Computed values

formula	case	method	remark	Fermi contact term for ⁶⁹Ga [MHz]	⁶⁹Ga anisotropic hyperfine parameter b (A∥ = a + 2b) [MHz]
gallium mononitride (GaN)	fluorine in an interstitial position adjacent to gallium-site iron, charge -1, spin 5/2, about Cs symmetry, nucleus: Ga with 4 N at 1.91 to 1.95 Å, 3.2 Å from the atom with the most spin, mean of 2 alike	r²SCAN on HSE06 geometries	the isotropic part lacks core polarization; in a test radical the isotropic part was over 25% off the all-electron value	4.43	0.81